- Cu7Ag (No. 47): DFT (r2SCAN) ρ_calc 9.39 g/cm^3, energy relative to competing phases 50 meV atom⁻¹, atomization energy per atom 3.72 eV per atom, DOS at EF 0.27 per eV per atom
- Ti7Ta4O24 (No. 47): r2SCANh calculated band gap 2.94 eV